DFT results

| formula | space group | case | functional | remark | result |
|---|---|---|---|---|---|
| Ni2AuSn4 | R-3m | Mg substituting for Au, 1 in 4 | r²SCAN | - | length of lattice vector a 4.249 angstrom; c-axis length 26.71 angstrom; mean dopant-site bond length (CN = 8) 2.872 angstrom; relative change in volume per atom 0.934 % |
| CaZnPb | - | film with its surfaces parallel to the (10-10) planes, slab thickness of about 12 Å | GGA-PBEsol | - | length of lattice vector a 4.705 angstrom; unit-cell parameter b 7.542 angstrom; mean NN distance 2.889 angstrom; thickness d from the bottommost to the topmost atom 11.29 angstrom |
| MnSe | #166 | Sb substitutional on Se (site 1 of 2), 1 out of 12 | GGA-PBEsol | not the ground state | length of lattice vector a 3.742 angstrom; c-axis length 26.42 angstrom; mean dopant-site bond length (CN = 6) 2.716 angstrom; relative change in volume per atom 1.282 % |
| NaCrSe2 | #160 | - | r²SCAN | - | length of lattice vector a 3.745 angstrom; c-axis length 20.73 angstrom; theoretical density 4.608 g/cm^3; mean NN distance 2.669 angstrom; shortest interatomic contact 2.563 angstrom |
| monoclinic wolframite-type CuWO4 | - | Zn substitutional on W, 1 out of 4 | r²SCAN | not the ground state | length of lattice vector a 4.521 angstrom; unit-cell parameter b 5.397 angstrom; c-axis length 5.185 angstrom; mean dopant-site bond length (CN = 6) 2.135 angstrom; relative change in volume per atom -3.439 % |
| ZrTiPd | #107 | - | r²SCAN | - | length of lattice vector a 3.192 angstrom; c-axis length 10.61 angstrom; theoretical density 7.540 g/cm^3; mean NN distance 2.787 angstrom; shortest interatomic contact 2.712 angstrom |
| LaOH | F-43m | N substituting for O, 1 in 8 | r²SCAN | - | length of lattice vector a 5.682 angstrom; mean dopant-site bond length (CN = 4) 2.474 angstrom; relative change in volume per atom 0.474 % |
| Ag2GeS3 | #8 | - | r²SCAN | - | length of lattice vector a 7.041 angstrom; unit-cell parameter b 11.82 angstrom; c-axis length 6.450 angstrom |
| Sc4AuAg2In | #166 | - | r²SCAN | - | length of lattice vector a 4.871 angstrom; c-axis length 23.79 angstrom |
| MnAuSe4 | #10 | Br substitutional on Se (next to 2 Au and 1 Mn), with 25% bromine | GGA-PBEsol | - | length of lattice vector a 4.954 angstrom; unit-cell parameter b 3.609 angstrom; c-axis length 7.101 angstrom; mean dopant-site bond length (CN = 3) 2.644 angstrom; relative change in volume per atom 1.431 % |
| Ba2ZnGa3Al4 | #115 | - | r²SCAN | - | length of lattice vector a 4.512 angstrom; c-axis length 11.06 angstrom |
| ordered PbS0.375Se0.5Te0.125 | #123 | - | r²SCAN | - | length of lattice vector a 4.365 angstrom; c-axis length 24.52 angstrom |
| AlB2-type MgB2 | - | Zr substitutional on Mg, with 4.17% zirconium | r²SCAN | - | length of lattice vector a 3.073 angstrom; c-axis length 3.516 angstrom; mean dopant-site bond length (CN = 12) 2.503 angstrom; relative change in volume per atom 0.465 % |
| trigonal Se | P3121 | Ag substituting for Se, 5.56% Ag | r2SCAN+D3(BJ) | - | length of lattice vector a 4.229 angstrom; c-axis length 5.006 angstrom; mean dopant-site bond length (CN = 2) 2.609 angstrom; relative change in volume per atom -4.003 % |
| AlN | #136 | Sc substitutional on Al, 1 out of 32 | HSE | - | length of lattice vector a 5.297 angstrom; c-axis length 3.111 angstrom; mean dopant-site bond length (CN = 4) 2.047 angstrom; relative change in volume per atom 1.045 % |
| BeZn3S4 | I-42m | - | r²SCAN | - | length of lattice vector a 5.262 angstrom; c-axis length 10.48 angstrom |
| Hf2Zr7 | #189 | Nb substitutional on Zr (11-fold site), 1 out of 21 | r²SCAN | - | length of lattice vector a 8.720 angstrom; c-axis length 3.129 angstrom; mean dopant-site bond length (CN = 11) 3.118 angstrom; relative change in volume per atom -0.914 % |
| SiSn | Pmna | Ga substituting for Sn, 1 in 16 | r²SCAN | - | length of lattice vector a 4.113 angstrom; unit-cell parameter b 8.517 angstrom; c-axis length 5.985 angstrom; mean dopant-site bond length (CN = 4) 2.573 angstrom; relative change in volume per atom -1.656 % |
| ordered WS0.5Te1.5 | #164 | Nb substitutional on W (next to 6 Te), with 8.33% niobium | r2SCAN+rVV10 | - | length of lattice vector a 3.449 angstrom; c-axis length 27.64 angstrom; mean dopant-site bond length (CN = 6) 2.748 angstrom; relative change in volume per atom 0.548 % |
| Sc5AsSe4 | #71 | - | GGA-PBEsol | - | length of lattice vector a 3.823 angstrom; unit-cell parameter b 5.389 angstrom; c-axis length 19.10 angstrom; theoretical density 5.196 g/cm^3; mean NN distance 2.683 angstrom; shortest interatomic contact 2.655 angstrom |
| VNiSi | P3m1 | - | r²SCAN | - | length of lattice vector a 3.799 angstrom; c-axis length 9.742 angstrom |
| tetragonal double perovskite Sr2ZnWO6 | - | - | HSE | - | length of lattice vector a 5.580 angstrom; c-axis length 8.025 angstrom; theoretical density 6.918 g/cm^3; mean NN distance 2.064 angstrom; shortest interatomic contact 1.908 angstrom |
| Fe7Al4Ge6 | Im-3m | Si substituting for Al, 1 in 8 | GGA-PBEsol | - | length of lattice vector a 7.615 angstrom; mean dopant-site bond length (CN = 12) 2.683 angstrom; relative change in volume per atom -0.444 % |
| HfWSi | #62 | - | r²SCAN | - | length of lattice vector a 6.902 angstrom; unit-cell parameter b 3.504 angstrom; c-axis length 8.155 angstrom |
| BiAsS3 | Pnma | - | HSE | - | length of lattice vector a 10.21 angstrom; unit-cell parameter b 3.763 angstrom; c-axis length 13.26 angstrom; theoretical density 4.958 g/cm^3; mean NN distance 2.424 angstrom; shortest interatomic contact 2.272 angstrom |
| MgB4 | Pnma | Ge substituting for Mg, 1 in 8 | r²SCAN | - | length of lattice vector a 5.429 angstrom; unit-cell parameter b 4.392 angstrom; c-axis length 7.518 angstrom; mean dopant-site bond length (CN = 5) 2.478 angstrom; relative change in volume per atom 0.929 % |
| Ba6Ge2O | #14 | Cl substitutional on O, 1 out of 4 | r²SCAN | - | length of lattice vector a 7.544 angstrom; unit-cell parameter b 8.620 angstrom; c-axis length 13.35 angstrom; mean dopant-site bond length (CN = 6) 3.176 angstrom; relative change in volume per atom 4.718 % |
| orthorhombic RuB2 | - | Sb substitutional on Ru, with 12.5% antimony | r²SCAN | - | length of lattice vector a 2.911 angstrom; unit-cell parameter b 4.706 angstrom; c-axis length 4.074 angstrom; mean dopant-site bond length (CN = 8) 2.324 angstrom; relative change in volume per atom 3.579 % |
| gamma-Si3N4 | - | Nb substitutional on Si (6-fold site), with 16.7% niobium | r²SCAN | - | length of lattice vector a 7.973 angstrom; mean dopant-site bond length (CN = 6) 2.054 angstrom; relative change in volume per atom 9.714 % |
| Bi5Se8 | #216 | P substitutional on Se (4-fold site), with 3.12% phosphorus | r²SCAN | - | length of lattice vector a 12.04 angstrom; mean dopant-site bond length (CN = 4) 2.823 angstrom; relative change in volume per atom -0.857 % |
| 4Hb-TaSe2 | - | Sb substitutional on Se (site 2 of 2), 1 out of 32 | r2SCAN+D3(BJ) | - | length of lattice vector a 3.468 angstrom; c-axis length 25.29 angstrom; relative change in volume per atom 0.383 % |
| Ag4HgGe2S7 | Cc | Cu substituting for Ag (site 2 of 4), 1 in 8 | r²SCAN | - | length of lattice vector a 17.55 angstrom; unit-cell parameter b 6.767 angstrom; c-axis length 10.50 angstrom; mean dopant-site bond length (CN = 4) 2.306 angstrom; relative change in volume per atom -2.040 % |